Compound & System & Functional & Remark & ¹¹⁵In C_Q [MHz] \\
\hline
amorphous 4:1:1 indium-gallium-zinc oxide & In atom (bonded to 6 O; 3.21 Å from the defect) at an O vacancy holding two H (charge +2; as one H on metal and a hydroxyl; the missing O was bonded to 4 In; nearest metals In at 2.1 Å, In at 2.2 Å, In at 2.3 Å, In at 2.7 Å and In at 3.6 Å) & HSE06 on r²SCAN geometries & such values missed their lab check, which had only other elements; a learned potential made the glass; includes a lasting rearrangement of the glass; the sign means little, as η is near 1 & 170 \\